Simulation summary

| Compound | System | Method | Remark | Result |
|---|---|---|---|---|
| Si(100)-(2×1), with one Cl on each dimer atom | F atom (bonded to Si of the surface; one of 3 alike) of reacted ClF3 (split into Cl (on Si) and 3 × F (on Si)), coverage 0.85 per nm² | HSE06 ΔSCF on r2SCAN+rVV10 geometries | other products may be lower | F 1s core-level binding energy (CLBE, from the surface's pre-adsorption vacuum level, aligned to one measured peak) 691.72 eV |
| wurtzite AlN doped with 8.33% Gd on the cation sites | (0001) film at -2% biaxial strain, one quasi-random Al44Gd4N48 cell, single domain | r2SCAN+rVV10 | not checked against measurements | e33 piezoelectric coefficient 1.23 C m⁻²; e31 piezoelectric coefficient -0.72 C m⁻²; e15 piezoelectric coefficient -0.51 C m⁻²; clamped-film piezoelectric coefficient e31,f -1.11 C m⁻² |
| a-SiC:H with 42 at.% H (modeled as Si40C44H60) | reaction Si-H + HF → Si-F + H2 of one molecule with one Si-H bond, at one 1.48 Å bond picked as typical, with the attacked Si bonded to 1 H and 3 C, and the leaving H to 1 Si | rev-vdW-DF2 on r2SCAN+rVV10 geometries | barely checked against measurements; the glass is a bond-switching model; probably about 0.2 eV too low, to judge by coupled cluster on molecules | transition state energy ETS (referenced to the free gas and pristine glass) 1.44 eV; reaction barrier measured from the molecule's most stable state beside the bond 1.74 eV |
| B1 magnesium monoxide | hydrogen interstitial (H_i), charge -1, no free-carrier scattering, 1e20 defects/cm³, 300 K, relaxation-time approximation | PBEsol (partly with r2SCAN force constants) + T-matrix and Boltzmann transport | the same calculation in r2SCAN missed its lab check on dopants that give free carriers; the defect's scattering is probably a little low | phonon frequency at 50% thermal conductivity accumulation 6.1 THz; MFP at the 50% point of the phonon thermal conductivity accumulation function 29 nm |